Within DFT (r2SCAN), a (0001)-oriented Ca2Ni4Al9Si5 surface (space group P-3m1) (another termination, nonmagnetic calculation) is found to have a surface energy of 1.29 J/m².
Within DFT (r2SCAN), a (10-1)-oriented ScBe3AlC3 surface (space group P21/m) (another termination) is found to have a surface energy of 1.57 J/m².
Within DFT (PBE), the (110) surface of TiRe (space group Pm-3m) is found to have a surface energy of 2.70 J/m².
Within r2SCAN+rVV10, a (001)-oriented YCuS2 surface (space group Pnma) is found to have a surface energy of 0.73 J/m².
a (0001)-oriented CaAuSb surface (space group P63mc) was studied in r2SCAN+rVV10, where its surface energy equals 0.94 J/m².
Within r2SCAN+rVV10, the (110) surface of YAuBi (space group F-43m) is found to have a surface energy of 0.68 J/m².
Within DFT (PBE), a (10-11)-oriented ThIr3B2 surface (space group P6/mmm) is found to have a surface energy of 1.71 J/m².
a (110)-oriented Ir2Si surface (space group Fm-3m) was studied in DFT (PBE), where its surface energy equals 2.01 J/m².